When a nanosheet of TiSn₂S₆ is calculated with r²SCAN, the E_vac − E_VBM is 7.08 eV.
We ran HSE06+D3 on a nanosheet of MoSSe (Pmmn) (1-layer) and found that its E_vac − E_VBM is 5.99 eV.
We ran r²SCAN+rVV10 on the (1 0 0) surface plane of CdHgOSe (Pca2₁) (13.4 Å thick film) and found that its E_vac − E_VBM is 5.62 eV.
We ran HISS+SOC on a nanosheet of AuTlBr₄ (C2/m) (4-layer slab) and found that its E_vac − E_VBM is 7.56 eV.